crystal & space group & system & theory & remark & result \\
\hline
MgNiTiO(PO4)2 & Pnma & - & Boltzmann equation in r²SCAN+U & without scattering by spins & average κ_lat (r2SCAN+U, 300 K) 2.10 W/(m·K) \\
NiMnO2 & R-3m & temperature: 300 & Boltzmann equation in r²SCAN+U & without scattering by spins & average κ_lat (r2SCAN+U, 300 K) 18.3 W/(m·K); κ_lat along the lowest-conductivity axis (T = 300 K, BTE, r²SCAN+U) 17.52 W/(m·K); ratio of maximum to minimum directional lattice thermal conductivity at 300 K from the Boltzmann transport equation with r2SCAN+U 1.13 \\
MgNiO2 & R-3m & temperature: 300 & Boltzmann equation in r²SCAN+U & without scattering by spins & average κ_lat (r2SCAN+U, 300 K) 25.2 W/(m·K); κ_lat along the lowest-conductivity axis (T = 300 K, BTE, r²SCAN+U) 21.84 W/(m·K); ratio of maximum to minimum directional lattice thermal conductivity at 300 K from the Boltzmann transport equation with r2SCAN+U 1.23 \\
La2NiHfO6 & P21/c & temperature: 300 & Boltzmann equation in r²SCAN+U & without scattering by spins & average κ_lat (r2SCAN+U, 300 K) 3.80 W/(m·K); κ_lat along the lowest-conductivity axis (T = 300 K, BTE, r²SCAN+U) 3.24 W/(m·K); ratio of maximum to minimum directional lattice thermal conductivity at 300 K from the Boltzmann transport equation with r2SCAN+U 1.31 \\
MoO(OH) & Pmn21 & temperature: 300 & Boltzmann equation in r²SCAN+U & without scattering by spins & average κ_lat (r2SCAN+U, 300 K) 36.3 W/(m·K); κ_lat along the lowest-conductivity axis (T = 300 K, BTE, r²SCAN+U) 34.38 W/(m·K); ratio of maximum to minimum directional lattice thermal conductivity at 300 K from the Boltzmann transport equation with r2SCAN+U 1.12 \\
Mg2Mo3O8 & P63mc & temperature: 300 & Boltzmann equation in r²SCAN+U & - & average κ_lat (r2SCAN+U, 300 K) 18.6 W/(m·K); κ_lat along the lowest-conductivity axis (T = 300 K, BTE, r²SCAN+U) 11.78 W/(m·K); ratio of maximum to minimum directional lattice thermal conductivity at 300 K from the Boltzmann transport equation with r2SCAN+U 1.87; mean fractional linewidth ⟨Γ/ω⟩ at T = 300 K from the r2SCAN+U phonon Boltzmann equation 0.81 %; proportion of κ_lat due to intermode phonon tunnelling at 300 K (Boltzmann transport, r²SCAN+U) 2.01 % \\
LiMgVO4 & Imma & temperature: 300 & Boltzmann equation in r²SCAN+U & - & average κ_lat (r2SCAN+U, 300 K) 5.50 W/(m·K); κ_lat along the lowest-conductivity axis (T = 300 K, BTE, r²SCAN+U) 4.16 W/(m·K); ratio of maximum to minimum directional lattice thermal conductivity at 300 K from the Boltzmann transport equation with r2SCAN+U 1.64; mean fractional linewidth ⟨Γ/ω⟩ at T = 300 K from the r2SCAN+U phonon Boltzmann equation 3.40 %; proportion of κ_lat due to intermode phonon tunnelling at 300 K (Boltzmann transport, r²SCAN+U) 12.00 % \\
SmCuO2 & R-3m & temperature: 300 & Boltzmann equation in r²SCAN+U & - & average κ_lat (r2SCAN+U, 300 K) 13.8 W/(m·K); κ_lat along the lowest-conductivity axis (T = 300 K, BTE, r²SCAN+U) 13.53 W/(m·K); ratio of maximum to minimum directional lattice thermal conductivity at 300 K from the Boltzmann transport equation with r2SCAN+U 1.07; mean fractional linewidth ⟨Γ/ω⟩ at T = 300 K from the r2SCAN+U phonon Boltzmann equation 2.43 %; proportion of κ_lat due to intermode phonon tunnelling at 300 K (Boltzmann transport, r²SCAN+U) 0.86 % \\
NiRu(BO3)2 & R-3 & temperature: 300 & Boltzmann equation in r²SCAN+U & without scattering by spins & average κ_lat (r2SCAN+U, 300 K) 18.1 W/(m·K); κ_lat along the lowest-conductivity axis (T = 300 K, BTE, r²SCAN+U) 14.61 W/(m·K); ratio of maximum to minimum directional lattice thermal conductivity at 300 K from the Boltzmann transport equation with r2SCAN+U 1.36 \\
WMo3O6 & R3 & temperature: 300 & Boltzmann equation in r²SCAN+U & without scattering by spins & average κ_lat (r2SCAN+U, 300 K) 18.7 W/(m·K); κ_lat along the lowest-conductivity axis (T = 300 K, BTE, r²SCAN+U) 14.52 W/(m·K); ratio of maximum to minimum directional lattice thermal conductivity at 300 K from the Boltzmann transport equation with r2SCAN+U 1.87 \\
Ba2VWO6 & Fm-3m & temperature: 300 & Boltzmann equation in r²SCAN+U & without scattering by spins & average κ_lat (r2SCAN+U, 300 K) 9.00 W/(m·K); κ_lat along the lowest-conductivity axis (T = 300 K, BTE, r²SCAN+U) 9.02 W/(m·K); ratio of maximum to minimum directional lattice thermal conductivity at 300 K from the Boltzmann transport equation with r2SCAN+U 1.00 \\
CaThV2O8 & I-4 & temperature: 300 & Boltzmann equation in r²SCAN+U & - & average κ_lat (r2SCAN+U, 300 K) 2.32 W/(m·K); κ_lat along the lowest-conductivity axis (T = 300 K, BTE, r²SCAN+U) 2.09 W/(m·K); mean fractional phonon linewidth ⟨Γ/ω⟩ at T = 300 K from r²SCAN+U 2.2 % \\
CrWO4 & Cmmm & temperature: 300 & Boltzmann equation in r²SCAN+U & without scattering by spins & average κ_lat (r2SCAN+U, 300 K) 41.3 W/(m·K); κ_lat along the lowest-conductivity axis (T = 300 K, BTE, r²SCAN+U) 29.93 W/(m·K); ratio of maximum to minimum directional lattice thermal conductivity at 300 K from the Boltzmann transport equation with r2SCAN+U 2.09 \\
Ca3WO6 & Pc & temperature: 300 & Boltzmann equation in r²SCAN+U & - & average κ_lat (r2SCAN+U, 300 K) 2.28 W/(m·K); κ_lat along the lowest-conductivity axis (T = 300 K, BTE, r²SCAN+U) 2.07 W/(m·K); ratio of maximum to minimum directional lattice thermal conductivity at 300 K from the Boltzmann transport equation with r2SCAN+U 1.26; mean fractional phonon linewidth ⟨Γ/ω⟩ at T = 300 K from r²SCAN+U 3.7 %; proportion of κ_lat due to intermode phonon tunnelling at 300 K (Boltzmann transport, r²SCAN+U) 31.03 % \\
Na9Cu7O8 & Amm2 & temperature: 300 & Boltzmann equation in r²SCAN+U & - & average κ_lat (r2SCAN+U, 300 K) 2.27 W/(m·K); κ_lat along the lowest-conductivity axis (T = 300 K, BTE, r²SCAN+U) 1.64 W/(m·K); ratio of maximum to minimum directional lattice thermal conductivity at 300 K from the Boltzmann transport equation with r2SCAN+U 1.82; mean fractional linewidth ⟨Γ/ω⟩ at T = 300 K from the r2SCAN+U phonon Boltzmann equation 2.98 %; proportion of κ_lat due to intermode phonon tunnelling at 300 K (Boltzmann transport, r²SCAN+U) 15.11 % \\
iron antimonate & I41md & temperature: 300 & Boltzmann equation in r²SCAN+U & without scattering by spins & average κ_lat (r2SCAN+U, 300 K) 22.3 W/(m·K); κ_lat along the lowest-conductivity axis (T = 300 K, BTE, r²SCAN+U) 21.42 W/(m·K); ratio of maximum to minimum directional lattice thermal conductivity at 300 K from the Boltzmann transport equation with r2SCAN+U 1.13 \\
lithium nickel oxide & C2/m & temperature: 300 & Boltzmann equation in r²SCAN+U & without scattering by spins & average κ_lat (r2SCAN+U, 300 K) 15.6 W/(m·K); κ_lat along the lowest-conductivity axis (T = 300 K, BTE, r²SCAN+U) 5.68 W/(m·K); ratio of maximum to minimum directional lattice thermal conductivity at 300 K from the Boltzmann transport equation with r2SCAN+U 4.92 \\
VSiO3 & R-3 & temperature: 300 & Boltzmann equation in r²SCAN+U & without scattering by spins & average κ_lat (r2SCAN+U, 300 K) 32.5 W/(m·K); κ_lat along the lowest-conductivity axis (T = 300 K, BTE, r²SCAN+U) 31.33 W/(m·K); ratio of maximum to minimum directional lattice thermal conductivity at 300 K from the Boltzmann transport equation with r2SCAN+U 1.05 \\
BiVWO6 & Pna21 & temperature: 300 & Boltzmann equation in r²SCAN+U & without scattering by spins & average κ_lat (r2SCAN+U, 300 K) 2.02 W/(m·K); κ_lat along the lowest-conductivity axis (T = 300 K, BTE, r²SCAN+U) 1.47 W/(m·K); ratio of maximum to minimum directional lattice thermal conductivity at 300 K from the Boltzmann transport equation with r2SCAN+U 1.72 \\
NiMn(BO3)2 & R-3 & temperature: 300 & Boltzmann equation in r²SCAN+U & without scattering by spins & average κ_lat (r2SCAN+U, 300 K) 23.9 W/(m·K); κ_lat along the lowest-conductivity axis (T = 300 K, BTE, r²SCAN+U) 18.76 W/(m·K); ratio of maximum to minimum directional lattice thermal conductivity at 300 K from the Boltzmann transport equation with r2SCAN+U 1.41 \\
Ni2FeF6 & P42/mnm & temperature: 300 & Boltzmann equation in r²SCAN+U & without scattering by spins & average κ_lat (r2SCAN+U, 300 K) 11.4 W/(m·K); κ_lat along the lowest-conductivity axis (T = 300 K, BTE, r²SCAN+U) 10.11 W/(m·K); ratio of maximum to minimum directional lattice thermal conductivity at 300 K from the Boltzmann transport equation with r2SCAN+U 1.38 \\
nickel dichromate & P21/c & temperature: 300 & Boltzmann equation in r²SCAN+U & without scattering by spins & average κ_lat (r2SCAN+U, 300 K) 1.69 W/(m·K); κ_lat along the lowest-conductivity axis (T = 300 K, BTE, r²SCAN+U) 1.33 W/(m·K); ratio of maximum to minimum directional lattice thermal conductivity at 300 K from the Boltzmann transport equation with r2SCAN+U 1.52 \\
LiNiCr(PO4)2 & Pmma & temperature: 300 & Boltzmann equation in r²SCAN+U & without scattering by spins & average κ_lat (r2SCAN+U, 300 K) 5.80 W/(m·K); κ_lat along the lowest-conductivity axis (T = 300 K, BTE, r²SCAN+U) 5.11 W/(m·K); ratio of maximum to minimum directional lattice thermal conductivity at 300 K from the Boltzmann transport equation with r2SCAN+U 1.28 \\
YNi2ScO7 & Imma & temperature: 300 & Boltzmann equation in r²SCAN+U & - & average κ_lat (r2SCAN+U, 300 K) 4.08 W/(m·K); κ_lat along the lowest-conductivity axis (T = 300 K, BTE, r²SCAN+U) 3.69 W/(m·K); ratio of maximum to minimum directional lattice thermal conductivity at 300 K from the Boltzmann transport equation with r2SCAN+U 1.21; mean fractional phonon linewidth ⟨Γ/ω⟩ at T = 300 K from r²SCAN+U 4.0 %; proportion of κ_lat due to intermode phonon tunnelling at 300 K (Boltzmann transport, r²SCAN+U) 17.49 % \\
AgCu4Ta3O12 & P-1 & temperature: 300 & Boltzmann equation in r²SCAN+U & without scattering by spins & average κ_lat (r2SCAN+U, 300 K) 3.28 W/(m·K); κ_lat along the lowest-conductivity axis (T = 300 K, BTE, r²SCAN+U) 3.05 W/(m·K); ratio of maximum to minimum directional lattice thermal conductivity at 300 K from the Boltzmann transport equation with r2SCAN+U 1.18 \\
Na2PbNiO4 & P4122 & temperature: 300 & Boltzmann equation in r²SCAN+U & without scattering by spins & average κ_lat (r2SCAN+U, 300 K) 4.62 W/(m·K); κ_lat along the lowest-conductivity axis (T = 300 K, BTE, r²SCAN+U) 4.14 W/(m·K); ratio of maximum to minimum directional lattice thermal conductivity at 300 K from the Boltzmann transport equation with r2SCAN+U 1.35 \\
La2Ti2O7 & P21 & temperature: 300 & Boltzmann equation in r²SCAN+U & - & average κ_lat (r2SCAN+U, 300 K) 1.94 W/(m·K); κ_lat along the lowest-conductivity axis (T = 300 K, BTE, r²SCAN+U) 1.21 W/(m·K); ratio of maximum to minimum directional lattice thermal conductivity at 300 K from the Boltzmann transport equation with r2SCAN+U 1.99; mean fractional phonon linewidth ⟨Γ/ω⟩ at T = 300 K from r²SCAN+U 3.3 %; proportion of κ_lat due to intermode phonon tunnelling at 300 K (Boltzmann transport, r²SCAN+U) 43.22 % \\
Mn4B6O13 & I-43m & temperature: 300 & Boltzmann equation in r²SCAN+U & without scattering by spins & average κ_lat (r2SCAN+U, 300 K) 17.4 W/(m·K); κ_lat along the lowest-conductivity axis (T = 300 K, BTE, r²SCAN+U) 17.37 W/(m·K); ratio of maximum to minimum directional lattice thermal conductivity at 300 K from the Boltzmann transport equation with r2SCAN+U 1.00 \\
MgMnAl2O6 & R3 & temperature: 300 & Boltzmann equation in r²SCAN+U & without scattering by spins & average κ_lat (r2SCAN+U, 300 K) 23.7 W/(m·K); κ_lat along the lowest-conductivity axis (T = 300 K, BTE, r²SCAN+U) 22.12 W/(m·K); ratio of maximum to minimum directional lattice thermal conductivity at 300 K from the Boltzmann transport equation with r2SCAN+U 1.21 \\
Zn3MnO4 & P-43m & temperature: 300 & Boltzmann equation in r²SCAN+U & without scattering by spins & average κ_lat (r2SCAN+U, 300 K) 33.7 W/(m·K); κ_lat along the lowest-conductivity axis (T = 300 K, BTE, r²SCAN+U) 33.72 W/(m·K); ratio of maximum to minimum directional lattice thermal conductivity at 300 K from the Boltzmann transport equation with r2SCAN+U 1.00 \\
Nd2Ti2O7 & P21 & temperature: 300 & Boltzmann equation in r²SCAN+U & - & average κ_lat (r2SCAN+U, 300 K) 2.96 W/(m·K); κ_lat along the lowest-conductivity axis (T = 300 K, BTE, r²SCAN+U) 2.02 W/(m·K); ratio of maximum to minimum directional lattice thermal conductivity at 300 K from the Boltzmann transport equation with r2SCAN+U 1.81; mean fractional phonon linewidth ⟨Γ/ω⟩ at T = 300 K from r²SCAN+U 2.6 %; proportion of κ_lat due to intermode phonon tunnelling at 300 K (Boltzmann transport, r²SCAN+U) 24.40 % \\
Mg2W3O8 & P63mc & temperature: 300 & Boltzmann equation in r²SCAN+U & - & average κ_lat (r2SCAN+U, 300 K) 19.5 W/(m·K); κ_lat along the lowest-conductivity axis (T = 300 K, BTE, r²SCAN+U) 11.38 W/(m·K); ratio of maximum to minimum directional lattice thermal conductivity at 300 K from the Boltzmann transport equation with r2SCAN+U 2.08; mean fractional linewidth ⟨Γ/ω⟩ at T = 300 K from the r2SCAN+U phonon Boltzmann equation 0.80 %; proportion of κ_lat due to intermode phonon tunnelling at 300 K (Boltzmann transport, r²SCAN+U) 1.51 % \\